Simulation summary

Formula & Symmetry & Functional & Result & experimental value \\
\hline
Br$_{2}$Mn & P$\bar{3}$m1 & r²SCAN+U+rVV10 & crystal density 4.42 g/cm3 & density 4.39 g/cm³ (hexagonal) \\
BHfLaO$_{5}$ & C2 & PBE & crystal density 6.41 g/cm3; decomposition energy (negative if stable) 97 meV/atom; cohesive energy (E$_{coh}$) 7.19 eV atom⁻¹ & - \\
PPtSc & Pnma & r2SCAN & crystal density 9.50 g/cm3; decomposition energy (negative if stable) -10 meV/atom; cohesive energy (E$_{coh}$) 5.72 eV atom⁻¹; electronic DOS g(E$_{F}$) 0.05 per eV per atom & - \\
CaPdTe & Pnma & PBE & crystal density 6.48 g/cm3; cohesive energy (E$_{coh}$) 3.73 eV atom⁻¹; electronic DOS g(E$_{F}$) 0.01 per eV per atom & - \\
BFe & Cmcm & PBE & crystal density 6.94 g/cm3; decomposition energy (negative if stable) 6 meV/atom; cohesive energy (E$_{coh}$) 5.96 eV atom⁻¹; electronic DOS g(E$_{F}$) 0.78 per eV per atom & BFe (Pnma): density 6.75 g/cm³ \\
Cs2NaRhI6 & Fm-3m & r²SCAN+rVV10 & crystal density 4.95 g/cm3; decomposition energy (negative if stable) 48 meV/atom; cohesive energy (E$_{coh}$) 2.83 eV atom⁻¹ & - \\
AsRhY & P$\bar{6}$2m & r2SCAN & crystal density 8.05 g/cm3; decomposition energy (negative if stable) 47 meV/atom; cohesive energy (E$_{coh}$) 5.37 eV atom⁻¹; electronic DOS g(E$_{F}$) 0.65 per eV per atom & - \\
AsI$_{2}$Th$_{2}$ & R$\bar{3}$m & PBE & crystal density 7.08 g/cm3; decomposition energy (negative if stable) -48 meV/atom; cohesive energy (E$_{coh}$) 4.89 eV atom⁻¹; electronic DOS g(E$_{F}$) 0.62 per eV per atom & - \\